{"compound": "monoclinic ordered Rb1.5Na0.5UTe3", "space_group": "C2/m", "method": "r2SCAN+rVV10", "volume magnetization μ0M [T]": 0.10, "spin polarization of the density of states at the Fermi level [%]": 100}
{"compound": "tetragonal Fe2Ni9Ir", "space_group": "P4/mmm", "method": "DFT-r2SCAN", "volume magnetization μ0M [T]": 1.23, "spin polarization of the density of states at the Fermi level [%]": -62}
{"compound": "Sr2CoScO6", "space_group": "C2/m", "method": "r2SCAN+U", "volume magnetization μ0M [T]": 0.20, "spin polarization of the density of states at the Fermi level [%]": -99}
{"compound": "monoclinic Sc6Pd2S", "space_group": "P2_1/c", "method": "DFT-r2SCAN", "volume magnetization μ0M [T]": 0.094, "spin polarization of the density of states at the Fermi level [%]": 9}
{"compound": "monoclinic Cs5ThSe4", "space_group": "C2/m", "method": "r2SCAN+rVV10", "volume magnetization μ0M [T]": 0.020, "spin polarization of the density of states at the Fermi level [%]": 27}
{"compound": "tetragonal Nb2CoB2", "space_group": "P4/mbm", "method": "DFT-r2SCAN", "volume magnetization μ0M [T]": 0.42, "spin polarization of the density of states at the Fermi level [%]": -6}
{"compound": "Co3Ni3Ir", "space_group": "P63/m", "method": "DFT-r2SCAN", "volume magnetization μ0M [T]": 1.29, "spin polarization of the density of states at the Fermi level [%]": -72}
{"compound": "Y3ScFe8", "space_group": "R3m", "method": "DFT-r2SCAN", "volume magnetization μ0M [T]": 0.88, "spin polarization of the density of states at the Fermi level [%]": -70}
{"compound": "Fr2LiPuBr6", "space_group": "Fm-3m", "method": "r2SCAN+rVV10", "volume magnetization μ0M [T]": 0.17}
{"compound": "CoTiRuO6", "space_group": "P-31c", "method": "r2SCAN+U", "volume magnetization μ0M [T]": 0.12, "spin polarization of the density of states at the Fermi level [%]": -100}
{"compound": "Na4LiCe3Se8", "space_group": "R-3m", "method": "r2SCAN+rVV10", "volume magnetization μ0M [T]": 0.028, "spin polarization of the density of states at the Fermi level [%]": 100}
{"compound": "FeNi4Pt", "space_group": "C2/m", "method": "DFT-r2SCAN", "volume magnetization μ0M [T]": 1.06, "spin polarization of the density of states at the Fermi level [%]": -51}
{"compound": "tetragonal MnPt8", "space_group": "I4/mmm", "method": "DFT-r2SCAN", "volume magnetization μ0M [T]": 0.48, "spin polarization of the density of states at the Fermi level [%]": 12}
{"compound": "orthorhombic Fe4B3", "space_group": "Pnma", "method": "DFT-r2SCAN", "volume magnetization μ0M [T]": 1.65, "spin polarization of the density of states at the Fermi level [%]": -35}
{"compound": "orthorhombic Ba6As3O", "space_group": "Cmc2_1", "method": "r2SCAN+rVV10", "volume magnetization μ0M [T]": 0.027, "spin polarization of the density of states at the Fermi level [%]": 71}
{"compound": "tetragonal Rb4CrSe4", "space_group": "P4_2/nmc", "method": "r2SCAN+rVV10", "volume magnetization μ0M [T]": 0.073}
{"compound": "Co3O2F4", "space_group": "P-1", "method": "r2SCAN+U", "volume magnetization μ0M [T]": 0.35}
{"compound": "TiFe6Al", "space_group": "P4/mmm", "method": "DFT-r2SCAN", "volume magnetization μ0M [T]": 1.54, "spin polarization of the density of states at the Fermi level [%]": -49}
{"compound": "Ag5Cu3F12", "space_group": "P-62m", "method": "r2SCAN+U", "volume magnetization μ0M [T]": 0.18, "spin polarization of the density of states at the Fermi level [%]": -91}
{"compound": "TlGaUCl6", "space_group": "P-31c", "method": "r2SCAN+U", "volume magnetization μ0M [T]": 0.075}
{"compound": "monoclinic C6H8CuN6O8", "space_group": "P2_1/c", "method": "r2SCAN+rVV10", "volume magnetization μ0M [T]": 0.046}
{"compound": "Co(BrO4)2·6H2O", "space_group": "P-3m1", "method": "r2SCAN+rVV10", "volume magnetization μ0M [T]": 0.12}
{"compound": "Na2AuF6", "space_group": "P21/c", "method": "DFT-r2SCAN", "volume magnetization μ0M [T]": 0.091}
{"compound": "trigonal BaVMo2O8", "space_group": "P-3m1", "method": "r2SCAN+U", "volume magnetization μ0M [T]": 0.17}